Calculations on PbSn<sub>2</sub>S<sub>2</sub>Se (110) in Cmc2<sub>1</sub> (slab thickness = 11.3 Å) with HSE (remark: doubtful: the cell's symmetry or starting geometry may have kept it from a lower structure) yield an electron affinity of 3.2 eV.

Calculations on cotunnite PbCl<sub>2</sub> (001) (slab thickness = 5.0 Å) with DFT-LDA yield an electron affinity of 4.9 eV.

Calculations on InSb (001) in P4<sub>2</sub>/mnm (slab thickness = 11.6 Å) with r²SCAN yield an electron affinity of 4.2 eV. Measurements on InSb (F-43m) find an electron affinity of 4.72 eV.

With HISS, we obtain for CdHg<sub>4</sub>SeTe<sub>4</sub> (010) in Imm2 (slab thickness = 6.8 Å) an electron affinity of 4.2 eV.

With HISS, we obtain for the (001) surface of Ge4Si in I41/amd (14.0 Å film, hydrogen-capped) an electron affinity of 3.3 eV.

Calculations on Li<sub>3</sub>As (0001) in P6<sub>3</sub>/mmc (slab thickness = 3.9 Å) with r²SCAN yield an electron affinity of 1.6 eV.

With r2SCAN+SOC, we obtain for BaHfAs<sub>2</sub> (11-20) in R-3m (slab thickness = 4.0 Å) an electron affinity of 2.7 eV.

With HSE, we obtain for MgAc<sub>2</sub>O<sub>4</sub> (100) in I4/mmm (slab thickness = 5.9 Å) an electron affinity of 1.7 eV.

With r²SCAN, we obtain for Sn substituting for Sc in a sheet of ScPS4 (1 in 6) an electron affinity of 5.6 eV.

With r²SCAN, we obtain for KGeVCl<sub>6</sub> (11-20) in P312 (slab thickness = 6.5 Å) an electron affinity of 4.7 eV.

Calculations on a free-standing 2D crystal of ordered GeS<sub>0.5</sub>Se<sub>0.5</sub> in P2<sub>1</sub>/c (1L nanosheet) with DFT-LDA yield an electron affinity of 3.7 eV.

Calculations on the (010) surface of FeAsSe in P21/c (5.8 Å film) with DFT-LDA yield an electron affinity of 4.7 eV.

With rVV10, we obtain for a free-standing 2D crystal of GeTe in R-3m (thickness of 2 layers) an electron affinity of 4.3 eV. Experimentally, GeTe (R3m) has an electron affinity of 4.2 eV (2e+20 carriers per cm³, from Al-Al2O3-GeTe junction, tunnelling).

With r²SCAN, we obtain for K<sub>3</sub>NiO<sub>2</sub> (100) in P4<sub>2</sub>/mnm (slab thickness = 9.0 Å) an electron affinity of 1.6 eV.

With MS1, we obtain for a sheet of Hf2TiSe6 in P-31m (2 layers) an electron affinity of 5.1 eV.

With r²SCAN, we obtain for a (1 0 0)-oriented KAuCl2 surface in C2/m (t_film = 4.1 Å) an electron affinity of 2.0 eV.